BaCaO8S2 in P-3m1 was studied in HSE, where its calculated smallest direct gap equals 7.19 eV and its calculated band gap with SOC equals 7.20 eV.

Al4S7Zn in Pmn2_1 was studied in r2SCAN+rVV10, where its calculated smallest direct gap equals 3.60 eV.

Bi4(P2Se6)3 in P-1 was studied in HSE, where its calculated smallest direct gap equals 2.15 eV, its calculated band gap with SOC equals 1.61 eV and its calculated minimum direct band gap with spin-orbit coupling equals 1.65 eV.

Na2S4TiY in P2/m was studied in r²SCAN, where its calculated smallest direct gap equals 0.35 eV.

Within HSE, Na3O6SbZn2 in C2/m is found to have a calculated smallest direct gap of 4.12 eV, a calculated band gap with SOC of 3.99 eV and a calculated minimum direct band gap with spin-orbit coupling of 4.12 eV.

O5Pu2Rb2 in P4/mmm was studied in HSE, where its calculated smallest direct gap equals 2.62 eV.

Cl8Mo2N in P2/c was studied in r2SCAN+U+rVV10, where its calculated smallest direct gap equals 1.00 eV.

MgBr2·9H2O in C2/c was studied in HSE, where its calculated smallest direct gap equals 5.85 eV and its calculated band gap with SOC equals 5.76 eV.